Calculated properties

Task: estimate the r2SCAN+rVV10 result for hexagonal MgSe$_{3}$V$_{2}$ [P6$_{3}$/mmc].
Answer: heat of formation -1.19 eV/atom

Task: estimate the DFT-r2SCAN result for triclinic KPo$_{2}$Zn$_{2}$ [P-1].
Answer: heat of formation -0.51 eV/atom

Q: What does DFT-r2SCAN give for monoclinic lanthanum indate [C2/m]?
A: The heat of formation is -2.72 eV/atom.

Task: estimate the DFT-r2SCAN result for trigonal Hg$_{15}$Ni$_{13}$O$_{28}$ [P-3].
Answer: heat of formation -0.74 eV/atom

Q: What does r2SCAN+U+rVV10 give for triclinic Fe$_{2}$Nb$_{4}$O$_{13}$ [P-1]?
A: The heat of formation is -2.64 eV/atom.

Task: estimate the r2SCANh result for orthorhombic copper pyrovanadate [Fdd2].
Answer: heat of formation -1.92 eV/atom

Task: estimate the DFT-r2SCAN result for rhombohedral Ga$_{4}$O$_{8}$Zr [R-3m].
Answer: heat of formation -2.20 eV/atom

Task: estimate the DFT-r2SCAN result for orthorhombic GeO$_{4}$Ru [Cmmm].
Answer: heat of formation -1.45 eV/atom